Computed values

When an O atom (bonded to 3 Ga; 3.35 Å from the defect) at interstitial H (charge +1; as a hydroxyl; nearest metals Zn at 2.5 Å, In at 2.6 Å, Ga at 2.9 Å, Zn at 2.9 Å and Zn at 3.1 Å) in a-InGaZnO4 obtained at a quenching rate of 3 K ps⁻¹ is calculated with LAK on r2SCAN geometries (remark: such values missed their lab check; a learned potential made the glass; includes a lasting rearrangement of the glass), the ¹⁷O quadrupole coupling constant (C_Q) is 5.86 MHz.